DFT results

Compound	System	Method	Remark	Result
beta-Ga2O3	substitutional vanadium impurity at the gallium site, lowest formation energy configuration for each q	HSE06	the supercell may bias an open shell's anisotropy; not checked against measurements	lowest principal value of the force dipole tensor at defect charge q = 0 (positive when it dilates the crystal) 1.3 eV; intermediate eigenvalue of the elastic dipole tensor in charge state 0 (positive for lattice expansion) 1.9 eV; P1 in the 0 charge state (elastic dipole principal values ordered P1 ≥ P2 ≥ P3, positive for dilatation of the crystal) 2.2 eV
stepped Ir(100) surface with a single Ti adatom at a close-packed step	-	transition-state theory on r2SCAN+rVV10	this method missed its lab check on barriers	k_edge per path for hopping along the step foot (T = 25 °C) 0.23 s⁻¹; k_edge per path for hopping along the step foot (T = 100 °C) 110 s⁻¹; k_edge per path for hopping along the step foot (T = 250 °C) 130000 s⁻¹; k_edge per path for hopping along the step foot (T = 400 °C) 6.6e+06 s⁻¹